Simulation summary

Compound & Symmetry & Functional & Remark & net magnetic moment μ [Bohr magnetons per atom] \\
\hline
orthorhombic CuAlSe$_2$ & Pmc2$_1$, No. 26 & HSE06+D3 & - & 0.00 \\
rhombohedral Li$_2$Al$_2$TeO$_7$ & R32, No. 155 & r2SCAN+rVV10 & - & 0.00 \\
monoclinic ZrSe$_2$S & P2$_1$/m, No. 11 & r2SCAN+rVV10 & - & 0.00 \\
L12 ZrIr$_3$ & - & DFT (PBE) & - & 0.00 \\
BaV2As2 & I4/mmm & r2SCAN meta-GGA & - & 0.00 \\
P-phase NaNbO3 & Pbcm & r2SCAN meta-GGA & - & 0.00 \\
hexagonal ScInS$_2$ & P6$_3$/mmc, No. 194 & r2SCAN+rVV10 & - & 0.00 \\
rhombohedral EuSi$_2$F & R$\bar{3}$m, No. 166 & r2SCAN meta-GGA & the magnetic order is undecided & 1.75 \\